crystal; space group; theory; DOS at the Fermi level [per eV per atom]
tetragonal Ta3W2Ru; P4/mmm; r²SCAN; 0.46
monoclinic La8Co4Au; C2/m; r²SCAN; 0.75